DFT-HSE06 gives LiHS in Fdd2 a calculated direct gap Eg^dir of 4.97 eV.

DFT-HSE06 predicts that RbCu2Cl3 in Cmcm has a calculated direct gap Eg^dir of 3.55 eV, a D_calc of 3.35 g/cm3 and a signed distance to the hull of all other phases (positive above) of -8 meV atom⁻¹.

r²SCAN+U predicts that LiAlVF6 in P312 has a calculated direct gap Eg^dir of 4.07 eV.

DFT-PBEsol predicts that CaMg9O10 in Pmmm has a calculated direct gap Eg^dir of 4.27 eV.